At the DFT-PBEsol level, PdRuF6 in P3 shows a ΔHf of -1.5 eV atom⁻¹. According to DFT-HSE06, Mn2Fe3Al4 in P-3m1 (remark: doubtful: it includes the strain energy of another functional's geometry) has a ΔHf of 0.0 eV atom⁻¹. According to r2SCAN+rVV10, Mo2Re2S7Te in Pm (remark: doubtful: it includes the strain energy of another functional's geometry) has a ΔHf of -0.6 eV atom⁻¹. At the SCAN+rVV10 level, TmMn2Sn2 in I4/mmm (remark: doubtful: it includes the strain energy of another functional's geometry) shows a ΔHf of -0.2 eV atom⁻¹. At the SevenNet-l3i5 (machine-learned potential) level, SrIn2SnO6 in R-3 shows a ΔHf of -1.9 eV atom⁻¹. According to DFT-r2SCAN, Ca2OsBiO6 in R-3 has a ΔHf of -2.0 eV atom⁻¹. At the DFT-PBEsol level, In3GaAs4 in R-3m shows a ΔHf of -0.1 eV atom⁻¹. At the DFT-PBEsol level, Al2GaP3 in Immm shows a ΔHf of -0.3 eV atom⁻¹. At the DFT-r2SCAN level, Cs5HF4 in C2/m shows a ΔHf of -2.3 eV atom⁻¹. According to DFT-r2SCAN, PtCu6 in Fmmm has a ΔHf of 0.0 eV atom⁻¹. At the AM05 level, NiV2Ge2 in C2/m (remark: doubtful: it includes the strain energy of another functional's geometry) shows a ΔHf of -0.2 eV atom⁻¹. According to DFT-PBEsol, cubic PbMoO3 has a ΔHf of -1.7 eV atom⁻¹. At the PET-OMat-S (machine-learned potential) level, ScBiS3 in P-1 (P-1 order with 75% unlike pairs) shows a ΔHf of -1.1 eV atom⁻¹. At the SevenNet-l3i5+D3(BJ) (machine-learned potential) level, CaSn2ZnO4 in Imm2 shows a ΔHf of -1.6 eV atom⁻¹. At the RPA@r2SCAN level, YRu2GeP in I4mm shows a ΔHf of -0.9 eV atom⁻¹. At the DFT-r2SCAN level, SrMg2Pt in Cmcm shows a ΔHf of -0.7 eV atom⁻¹. According to DFT (LDA), TaNbCo3Cu in R3m has a ΔHf of -0.2 eV atom⁻¹. At the DFT-r2SCAN level, ZrMn6GaSi5 in P-6m2 (remark: doubtful: it includes the strain energy of another functional's geometry) shows a ΔHf of -0.4 eV atom⁻¹. At the PET-MAD-S 1.6 (machine-learned potential) level, a freestanding sheet of SnInScTe4 shows a ΔHf of -0.7 eV atom⁻¹. According to PET-OMat-S (machine-learned potential), 2H-niobium ditelluride (remark: doubtful: it includes the strain energy of another functional's geometry) has a ΔHf of -0.4 eV atom⁻¹. According to DFT-r2SCAN, CsGdSeS in P2/m has a ΔHf of -2.1 eV atom⁻¹. According to DFT-r2SCAN, Cd2FeHgTe4 in Pmm2 has a ΔHf of -0.3 eV atom⁻¹. At the vdW-DF2 level, IrNTe in P21/c (remark: doubtful: it includes the strain energy of another functional's geometry) shows a ΔHf of 0.6 eV atom⁻¹. According to mBEEF, Sr3HfFeRuO9 in P3m1 (remark: doubtful: it includes the strain energy of another functional's geometry) has a ΔHf of -2.6 eV atom⁻¹.